wurtzite AlN(0001) capacitor with Ru(0001) electrodes under short-circuit boundary conditions, 8 cation planes thick, hcp Ru strained to fit the film, abrupt single-domain model, with 2/3 N added for each outermost cation at its top interface, polarized toward the top interface; LDA on r2SCAN+rVV10 geometries (remark: the same calculation in HSE06 missed its lab check); electron Schottky barrier height with polarization pointing away from the interface: 2.69 eV; Schottky barrier for electrons ΦBn (P toward the contact): 2.63 eV; hole Schottky barrier height with polarization pointing away from the interface: 1.64 eV; hole Schottky barrier height with polarization pointing toward the interface: 1.69 eV
a shorted capacitor of polar (Pca21) Hf0.5Zr0.5O2 (111) between Rh(111) electrodes, 10 cation planes thick, ordered alloy, fcc Rh strained to fit the film, abrupt single-domain model, polarization counted from cubic fluorite; RPBE on r2SCAN+rVV10 geometries (remark: the same calculation in HSE06 missed its lab check); electron Schottky barrier height with polarization pointing away from the interface: 1.87 eV; Schottky barrier for electrons ΦBn (P toward the contact): 1.96 eV; hole Schottky barrier height with polarization pointing away from the interface: 2.27 eV; hole Schottky barrier height with polarization pointing toward the interface: 2.18 eV
a shorted capacitor of polar (Pca21) Hf0.5Zr0.5O2 (001) between RuAl(110) electrodes, 8 cation planes thick, ordered alloy, CsCl-type RuAl strained to fit the film, abrupt single-domain model, polarization counted from cubic fluorite, with 1/2 N added for each outermost cation at its top interface, polarized away from the top interface; spin-polarized r2SCAN+rVV10 on geometries relaxed without spin (remark: the same calculation in HSE06 missed its lab check); electron Schottky barrier height with polarization pointing away from the interface: 1.76 eV; Schottky barrier for electrons ΦBn (P toward the contact): 1.68 eV; hole Schottky barrier height with polarization pointing away from the interface: 2.86 eV; hole Schottky barrier height with polarization pointing toward the interface: 2.94 eV
tetragonal PbZr₀.₅Ti₀.₅O₃(001) thin film (space group P4mm) with gold (001) top and bottom electrodes shorted together, 16 cation planes thick, ending in (Zr,Ti)O2 below and PbO above, ordered alloy, fcc Au strained to fit the film, abrupt single-domain model, polarized away from the top interface; r2SCAN+rVV10 (remark: the same calculation in HSE06 missed its lab check; sensitive to the k-mesh); electron Schottky barrier height with polarization pointing away from the interface: 2.37 eV; Schottky barrier for electrons ΦBn (P toward the contact): 0.75 eV; hole Schottky barrier height with polarization pointing away from the interface: 0.46 eV; hole Schottky barrier height with polarization pointing toward the interface: 2.08 eV